{"compound": "orthorhombic aluminium niobate", "space_group": "P2_12_12", "system": "+1% biaxial strain in (100), no Poisson relaxation", "method": "evGW0@r2SCAN", "theoretical band gap [eV]": 4.11}
{"compound": "cubic Sc2GeO4", "space_group": "Fd-3m", "method": "GGA-PBEsol", "m_e* [m0]": 0.96}